Q: What does DD-PBE0 on HSE06 geometries give for Mo on Al's site in α-Al2O3 (R-3c) (charge 0, spin 3/2, about C3 symmetry, nucleus: Mo with 6 O at 2.03 to 2.08 Å, part of the defect and with the most spin) (remark: transition-metal guests' couplings missed their lab check; the orbital term is left out, and may be large)?
A: The isotropic ⁹⁵Mo hyperfine coupling a is 102 MHz and the anisotropic ⁹⁵Mo hyperfine constant b (A∥ = a + 2b) is -0.55 MHz.